Calculated properties

rMS-RPBEl predicts that ordered Hf0.25Ti0.75Al2 [#8] (remark: doubtful: it includes the strain energy of another functional's geometry) has a ΔH_f of -0.4 eV/atom.
GGA-PBEsol gives Ga4N2PAs [P3m1] (P3m1 order with 20% unlike pairs) a ΔH_f of -0.2 eV/atom.